First-principles data

Crystal; Theory; Remark; Result
a single Mg adatom at a B step (with a triangular microfacet) of Hf(0001); transition-state theory on PBEsol; the same calculation in r2SCAN+rVV10 missed its lab check on barriers; "per-path rate constant for hopping along the foot of the step at 25 °C 1.5e+08 s⁻¹; per-path rate constant for hopping along the foot of the step at 100 °C 1.1e+09 s⁻¹; per-path rate constant for hopping along the foot of the step at 250 °C 1.1e+10 s⁻¹; per-path rate constant for hopping along the foot of the step at 400 °C 3.7e+10 s⁻¹"
single Mn adatom on bare W-terminated WC(0001); transition-state theory on rev-vdW-DF2 with r2SCAN+rVV10's prefactor; "the same calculation in r2SCAN+rVV10 missed its lab check on barriers; functionals disagree on its spin"; "Γ_hop per path in the easiest direction at 25 °C 4.5e+08 s⁻¹; Γ_hop per path in the easiest direction at 100 °C 2.2e+09 s⁻¹; Γ_hop per path in the easiest direction at 250 °C 1.4e+10 s⁻¹; Γ_hop per path in the easiest direction at 400 °C 3.7e+10 s⁻¹"